PuCmFe4 (space group R-3m)
functional: r2SCAN
atomic volume: 16.5 A^3/atom

RuNi₃MgLi₃O₈ (space group No. 3)
functional: HSE06
net spin moment: 0.00 μB/atom

Mn₃Ti₃C (space group No. 227), spin-paired calculation
functional: r2SCAN
mass per unit volume: 6.20 g/cm3
cohesive energy Ec: 4.71 eV atom⁻¹
density of states at the Fermi level: 0.922 per eV per atom

SnSc₂ (space group No. 129)
functional: the RPA on formation and cohesion (on r2SCAN's orbitals)
remark: from white Sn
RPA formation energy: -0.65 eV atom⁻¹

FeCuLu₂O₅ (space group No. 157)
functional: r2SCAN+U
mass per unit volume: 7.71 g/cm3
energy relative to competing phases: 19 meV atom⁻¹

Mn₂O₅P (space group No. 15)
functional: r2SCAN+U
atomic volume: 11.6 A^3/atom

Ca₃CSe (space group No. 186)
functional: r2SCAN
atomic volume: 28.0 A^3/atom

Au₆Sb (space group No. 148), spin-paired calculation
functional: r2SCAN+rVV10
mass per unit volume: 16.96 g/cm3
cohesive energy Ec: 3.60 eV atom⁻¹
density of states at the Fermi level: 0.302 per eV per atom

Pt2CrTiO6 (space group P-1)
functional: r2SCAN+U
atomic volume: 10.8 A^3/atom

Ga₆Sr₄O₉Cl₈ (space group No. 148)
functional: r2SCANh
computed bandgap: 3.96 eV

WMn₄N₅(120) surface (space group No. 82)
functional: r2SCAN
work function: 4.45 eV

Cr₂SiO₄ (space group No. 70)
functional: r2SCAN
ΔEf: -2.34 eV atom⁻¹

Li3MnAl2NbO7 (space group Pca21)
functional: r2SCAN+U
mass per unit volume: 4.40 g/cm3
energy relative to competing phases: 49 meV atom⁻¹

PtCo₃ (space group No. 187), double counting: fixed, bands: r2scan, kelvin: 600
functional: r2SCAN+DMFT at 600 K with a fixed double counting, paramagnetic
gap in the paramagnetic DMFT spectral function: 0.0 eV
largest persistent on-site moment along one axis in the paramagnetic DMFT solution: 0.90 Bohr magnetons
largest equal-time local moment along one axis in DMFT: 1.65 Bohr magnetons

AlClF₄ (space group No. 14)
functional: HSE06
computed Eg (direct): 5.02 eV

Zr₃InN₅ (space group No. 63)
functional: r2SCAN+rVV10
mass per unit volume: 6.87 g/cm3
energy relative to competing phases: 81 meV atom⁻¹
cohesive energy Ec: 6.36 eV atom⁻¹

TiGa2Sn2 (space group C2/m)
functional: r2SCAN
ΔEf: -0.21 eV atom⁻¹

Sn₃CrP₄ (space group No. 2)
functional: r2SCAN+rVV10
largest site-resolved magnetic moment: 1.80 Bohr magnetons
saturation magnetization: 0.00 T
abs(P(EF)): 0.00 %
E(lowest non-FM order) − E(FM): -22.6 meV per magnetic atom

O3-CoNaO₂ (space group No. 166)
functional: r2SCAN
ΔEf: -1.58 eV atom⁻¹

KNiO2 (space group P-1)
functional: r2SCAN
modulus of rigidity (G): 25 GPa
E-modulus: 66 GPa

CrAlScFeTe₆ (space group No. 8)
functional: r2SCAN+rVV10
atomic volume: 28.9 A^3/atom

PdSb₂ (space group No. 58)
functional: r2SCAN+rVV10
net spin moment: 0.00 μB/atom

HfMn₂Si₂O₉ (space group No. 8)
functional: r2SCAN+U+rVV10
largest site-resolved magnetic moment: 3.26 Bohr magnetons
saturation magnetization: 0.00 T
E(lowest non-FM order) − E(FM): -17.2 meV per magnetic atom

CuGeC (space group No. 143)
functional: r2SCAN
atomic volume: 15.3 A^3/atom

Ga₂Te₅ (space group No. 87)
functional: r2SCAN+rVV10
ΔEf: -0.29 eV atom⁻¹

ZnCuSrF₇ (space group No. 62)
functional: r2SCAN
ΔEf: -2.72 eV atom⁻¹

Mn₂Te₂Se (space group No. 63)
functional: r2SCAN+rVV10
remark: the magnetic order is undecided
net spin moment: 0.00 μB/atom

Sc₃Ge₂ (space group No. 51)
functional: r2SCAN
remark: the magnetic order is undecided
net spin moment: 0.02 μB/atom

Mn2CrTeS2 (space group Ibam)
functional: r2SCAN
ΔEf: -0.80 eV atom⁻¹

NbCrO₅ (space group No. 2)
functional: r2SCAN+U+rVV10
mass per unit volume: 4.97 g/cm3
energy relative to competing phases: 106 meV atom⁻¹

Au₂RaS₂(001) surface (space group No. 141)
functional: r2SCAN
surface energy γ: 0.51 J m-2

Fe₅Si₃ (space group No. 141)
functional: r2SCAN
mass per unit volume: 7.27 g/cm3
energy relative to competing phases: 46 meV atom⁻¹
cohesive energy Ec: 4.87 eV atom⁻¹
density of states at the Fermi level: 0.39 per eV per atom
expt.: Fe5Si3 (hexagonal, P63/mcm): density = 6.55 g/cm³